Simulation summary

r²SCAN+rVV10 predicts that a sulfur dopant on a carbon site (S_C) in Fe₂CoGaC (#10) (substituted fraction x = 1/6) has a D(E) averaged from about 0.4 eV below to about 0.4 eV above E_F of 0.543 states/eV per atom, a spin polarization P close to the Fermi level of -40.38 %, a net spin magnetization integrated over the cell of 31.98 Bohr magnetons and a largest atomic spin magnetic moment of 2.285 Bohr magnetons.